First-principles data

r2SCAN+rVV10 gives C6H11I3N2 (P-1) a hole effective mass m_h* at 6° from [010] of 1.4 m_e, a hole effective mass at 6° from the normal to the bc plane of 14 m_e and an effective hole mass along a direction tilted 13° from the normal to the a–b plane of 40 m_e.
r2SCAN+U gives Ag2CoScF7 (Imma) an E(VB) − E(VB−1) in the spin channel of the valence-band maximum of 0.07 eV.
r2SCAN+U+rVV10 gives rhombohedral Mn3SnBr8 (R-3m) a Br 4p-band center vs. VBM (occupied states) of -2.95 eV.
r²SCAN predicts that hexagonal Ti3N2S (P63/mmc) has a Drude plasma frequency of 3.08 eV, a root-mean-square Fermi velocity of 3.53 ×10⁵ m/s, a resistivity–mean free path product (ρλ) of 19.4 ×10⁻¹⁶ Ω m², a smallest principal plasma frequency of 2.87 eV, a max. plasma freq. of 3.47 eV and a best-axis ρλ of 16.2 ×10⁻¹⁶ Ω m².
r²SCAN predicts that orthorhombic Ag2Cr3TaS8 (Pmna) has an electron mass parallel to the b-axis of 0.48 m_e, an electron effective mass along a of 0.63 m_e and a conduction-band effective mass along c of 1.9 m_e.
r²SCAN predicts that monoclinic Ba2InGe (P21/m) has a pressure derivative of the band gap of -54.8 meV/GPa, a theoretical band gap volume deformation potential of 1.52 eV, a theoretical derivative of the smallest direct gap with respect to ln V of 2.12 eV, a logarithmic derivative of the magnetic moment with respect to volume of 0.07 and a bulk modulus of 27.8 GPa.
r2SCAN+U gives monoclinic plutonium(IV) selenite (P21/c) a Pu 6d PDOS per atom integrated over occupied states of 1.4, a Pu 6d-band center vs. VBM (occupied states) of -3.83 eV, a Pu 5f PDOS per atom integrated over occupied states of 4.7, a Pu 5f-band center vs. VBM (occupied states) of -1.59 eV, a Se 4p PDOS per atom integrated over occupied states of 2.1 and a Se 4p-band center vs. VBM (occupied states) of -4.81 eV.
r²SCAN gives CrNb3Se6 (P1) an onset of opposite-spin states below the top of the valence band of 0.09 eV and a width of the fully spin-polarized energy window above the CBM of 0.45 eV.